Simulation summary

FeAuSi2 [No. 20]; DFT-r2SCAN; atomic volume: 14.7 Å³ per atom